First-principles data

## gas-phase dissociative electron attachment e⁻ + ZnMe(CH2tBu) → ZnMe + CH2tBu⁻
B2GP-PLYP-D3(BJ)//ωB97X-D3(BJ) results
remark: not checked against measurements
thermochemical threshold energy at 0 K: 2.95 eV

## reaction SiHCl(g) + e⁻ → SiCl⁺(g) + H⁻(g) + e⁻
r²SCAN-D4//ωB97X-D3(BJ) results
remark: not checked against measurements
thermochemical threshold energy at 0 K: 9.76 eV

## gas-phase dissociative ionization e⁻ + Ta(tBu)F4 → TaF4 + tBu⁺ + 2 e⁻
PBE0-D3(BJ)//ωB97X-D3(BJ) results
remark: not checked against measurements
thermochemical threshold energy at 0 K: 9.25 eV

## gas-phase DEA reaction GeFI2 + e⁻ → GeI2⁻ + F
CCSD(T)//ωB97X-D3(BJ) results
remark: not checked against measurements
thermochemical threshold energy at 0 K: 1.55 eV

## gas-phase dissociative electron attachment e⁻ + Se(tBu)Cl → Se(tBu) + Cl⁻
ωB97M-V//ωB97X-D3(BJ) results
remark: not checked against measurements
thermochemical threshold energy at 0 K: -0.84 eV

## gas-phase DEA reaction NH2Cl + e⁻ → NHCl⁻ + H
CCSD(T)//ωB97X-D3(BJ) results
remark: not checked against measurements
thermochemical threshold energy at 0 K: 2.62 eV

## gas-phase dissociative ionization e⁻ + SiMe2(OMe) → SiMe(OMe)⁺ + CH3 + 2 e⁻
CCSD(T)//ωB97X-D3(BJ) results
remark: not checked against measurements
thermochemical threshold energy at 0 K: 10.14 eV

## gas-phase dissociative electron attachment e⁻ + GaHMeCl → GaHMe⁻ + Cl
r²SCAN-D4//ωB97X-D3(BJ) results
remark: not checked against measurements
thermochemical threshold energy at 0 K: 3.68 eV

## the gas-phase dissociative ionization e⁻ + SnHMe3 → SnHMe2 + CH3⁺ + 2 e⁻
ωB97M-V//ωB97X-D3(BJ) results
remark: not checked against measurements
thermochemical threshold energy at 0 K: 12.70 eV

## gas-phase dissociative ionization e⁻ + GaH3(NCMe) → GaH3⁺ (as loosely held pieces) + MeCN + 2 e⁻, NCMe: acetonitrile
PBE0-D3(BJ)//ωB97X-D3(BJ) results
remark: not checked against measurements
thermochemical threshold energy at 0 K: 10.69 eV

## gas-phase dissociative ionization e⁻ + HfCp(NMe2)3 → HfCp(NMe2)2⁺ + NMe2 + 2 e⁻
r²SCAN-D4//ωB97X-D3(BJ) results
remark: not checked against measurements
thermochemical threshold energy at 0 K: 8.92 eV

## the gas-phase dissociative ionization e⁻ + AlH2(NHtBu) → AlH2⁺ + NHtBu + 2 e⁻
PBE0-D3(BJ)//ωB97X-D3(BJ) results
remark: not checked against measurements
thermochemical threshold energy at 0 K: 11.37 eV

## gas-phase dissociative electron attachment e⁻ + SnMe3(CH2SiMe3) → SnMe3⁻ + CH2SiMe3
PBE0-D3(BJ)//ωB97X-D3(BJ) results
remark: not checked against measurements
thermochemical threshold energy at 0 K: 1.46 eV

## gas-phase dissociative electron attachment e⁻ + InMe2(NHtBu) → InMe(NHtBu) + CH3⁻
ωB97M-V//ωB97X-D3(BJ) results
remark: not checked against measurements
thermochemical threshold energy at 0 K: 2.72 eV

## the gas-phase dissociative electron attachment e⁻ + GeMe2Cl → GeMeCl + CH3⁻
B2GP-PLYP-D3(BJ)//ωB97X-D3(BJ) results
remark: not checked against measurements
thermochemical threshold energy at 0 K: 1.75 eV

## the gas-phase ion-pair formation e⁻ + SiFCl3 → SiFCl2⁺ + Cl⁻ + e⁻
ωB97M-V//ωB97X-D3(BJ) results
remark: not checked against measurements
thermochemical threshold energy at 0 K: 9.33 eV